DFT results

BHOC(CH$_{3}$)(CHC(CH$_{3}$)(O))* → acac* + BH* on Mo(321), acac: acetylacetonate by harmonic transition-state theory on RPBE//rev-vdW-DF2 -> log10 of the forward rate constant in s⁻¹ (200 °C) 8.4, log10 of the forward rate constant in s⁻¹ (300 °C) 9.2, log10 of the forward rate constant in s⁻¹ (400 °C) 9.8, log10 of the backward rate constant in s⁻¹ (300 °C, per site at unit coverages) 7.3
silicon in Fd-3m, No. 227, ISF lying in the (111) plane, short-period supercell by HSE06 on r2SCAN geometries (remark: the same calculation in r2SCAN missed its lab check on alloys) -> fault energy 52.5 mJ/m²
α-cristobalite SiO$_{2}$(101) slab terminated by 4.9 single Si–OH groups per nm² of surface, etch step (*O)3Si(OH) + H2O(g) → (*O)2Si(OH)2 + *OH (H2O breaking the Si-O back bond, with a neighbouring group of the surface as the proton's relay), periodic slab with a lateral area of 1.63 nm² by r2SCAN+rVV10 (remark: this method missed its lab check on barriers; a higher saddle may lie on the way; a lower path may exist) -> activation barrier (from the adsorbed state) 2.36 eV, transition-state energy (relative to the separated reactants) 1.61 eV, reverse barrier 1.11 eV
the reaction CHCHNH2* → CHCHNH* + H* on Al/Ni-terminated NiAl(110) by RPBE//rev-vdW-DF2 -> activation barrier from the adsorbed reactant 0.55 eV
gas-phase ion-pair formation e⁻ + TaF5(NHMe2) → TaF5⁻ + HNMe2⁺ + e⁻ by B2GP-PLYP-D3(BJ)//ωB97X-D3(BJ) (remark: not checked against measurements) -> thermochemical threshold energy at 0 K 8.67 eV
Al in Fm-3m, in shear on (110) along [1-10], other stresses relaxed by DFT-r2SCAN -> stiffness of the softest long-wavelength acoustic wave (at 14% shear strain) 20.0 GPa, stiffness of the softest long-wavelength acoustic wave (at 17.5% shear strain) 12.7 GPa
88° asymmetrical (9 2 -1)//(-4 3 -19) boundary in C11b-structured MoSi$_{2}$ by PBEsol + Landauer transport (remark: the same calculation in r2SCAN missed its lab check on pure metals' clean boundaries; a form of nearly equal energy has another resistance; sensitive to the cell, as the crystal has few channels) -> specific resistance 19.7 fΩ m², mean electron reflection probability (incident from the (9 2 -1) grain) 69.3 %, mean electron reflection probability (incident from the (-4 3 -19) grain) 76.2 %, Landauer conductance per area 0.03685 ×10¹⁵ S/m²
amorphous InGaZnO$_{4}$ cooled from the melt at 270 K/ps, O atom (bonded to 1 In, 1 Ga and 1 Zn; to 2 In, 1 Ga and 1 Zn without the defect; 2.33 Å from the defect) at an O vacancy holding two H (charge +2; as one H on metal and a hydroxyl; the missing O was bonded to 2 In and 2 Zn; nearest metals Zn at 1.7 Å, Zn at 1.9 Å, In at 2.9 Å, In at 3.4 Å and Ga at 3.5 Å) by LAK on r2SCAN geometries (remark: such values missed their lab check; a learned potential made the glass; includes a lasting rearrangement of the glass) -> quadrupole coupling C_Q of ¹⁷O 3.69 MHz
the gas-phase dissociation HfH2F2 → HfH2F + F by ωB97M-V//ωB97X-D3(BJ) (remark: not checked against measurements; a structure keeps a stray imaginary mode) -> bond dissociation energy at 0 K 7.25 eV
alpha-bismuth(III) telluride, $\mathrm{F_{Te}}$ center, lattice site of multiplicity 3 and Wyckoff letter a, bonded to 6 Bi, bond lengths averaging 3.27 Å by DFT-HSE06 (remark: this method missed its lab check) -> highest stable charge 1 e, lowest stable charge -1 e
W(110) (clean surface), reaction Hf(OtBu)4 → C16H35HfO4* + H* (by C-H scission; Hf(OtBu)4 = tetrakis(tert-butoxo)hafnium) at a full inhibitor layer of 3-hexyne (bound by hexyne → C6H9* + ½ H2; 3.4 per nm²), less one molecule per cell,, lateral cell area: 1.48 nm² by rev-vdW-DF2//r2SCAN+rVV10 (remark: not checked against measurements) -> reaction energy (from the separated reactants to the adsorbed products) -0.76 eV
Ru(0001) (clean surface), reaction MoO2Cl2 → MoOCl2* + O* at a full inhibitor layer of butylphosphonic acid (bound by BuPO3H2 → PC4H10O3* + ½ H2; 5.7 per nm²), surface cell area 1.57 nm², p = 10 Pa by transition-state theory on r2SCAN+rVV10 (remark: not checked against measurements; an inhibitor lifts off the surface, over an unknown barrier; from a constrained structure, not a true saddle; includes a rearrangement of the surface; other bonds change too; the adsorbed precursor is ionized, so this holds only at about one per cell; the inhibitors move aside, over an unknown barrier; the product can fall back, so it assumes a further step that takes 1 s; the reference layer relaxed to a lower form; the top may be a constrained point on the way into the layer; with estimated vibrations) -> log10 of the net rate per site in s⁻¹, ignoring competing reactions (250 °C) -17.5, log10 of the net rate per site in s⁻¹, ignoring competing reactions (400 °C) -13.6, log10 of the net rate per site in s⁻¹, ignoring competing reactions (550 °C) -12.6
beta-gallium(III) oxide, $\mathrm{C_{O}}$-$\mathrm{F_{O}}$ complex, charge -1, on the O site with 4 Ga at 1.87 to 2.07 Å and the O site with 3 Ga at 1.84 to 1.94 Å, atom: C with 4 Ga at 1.89 to 1.94 Å, part of the defect by r2SCAN ΔSCF (remark: such values missed their lab check) -> initial-state part of the C 1s shift (relative to interstitial C at charge +4) -10.05 eV
rhombohedral molybdenum disulphide, $\mathrm{Ge_{S}}$ center, lattice site of multiplicity 3 and Wyckoff letter a, bonded to 3 Mo, bond lengths averaging 2.40 Å by r2SCAN+rVV10 with HSE06 band edges -> transition level above valence band (-1/-2) 0.94 eV, transition level below conduction band (-1/-2) 0.48 eV
the first transition state in the aqueous cleavage of the Al-O bond of Al(OH)2(H2O)-OAl(OH)2(H2O) (a cluster model of Al2O3) by acetic acid, 3 further explicit waters, etchant at 1 mol/L, a path on which the metal first binds the new group; at this point: Al-O forms and H transfer by B3LYP-D4/C-PCM -> Al-O distance (bond to the leaving group) 1.741 Å, magnitude of the imaginary frequency 72 cm-1, Al-O distance (forming bond) 2.559 Å, angle between the forming bond and the bond to the leaving group 83 degrees
graphite(0001) surface, one impact of a neutral 5 eV Ar atom, 45° off-normal incidence, aimed along a line 1.90 Å from one top-layer C atom and 1.47 Å from another, substrate temperature 0 K, depths relative to the highest substrate atom, negative above it by r2SCAN molecular dynamics (remark: the total energy wasn't well conserved; one trajectory, not a mean) -> gain in potential energy (at 80.6 fs) 1.51 eV, gain in potential energy (at 98.8 fs) 1.26 eV, gain in potential energy (at 117 fs) 1.34 eV, gain in potential energy (at 135.2 fs) 1.25 eV, gain in potential energy (at 153.3 fs) 1.04 eV, gain in potential energy (at 194.9 fs) 0.52 eV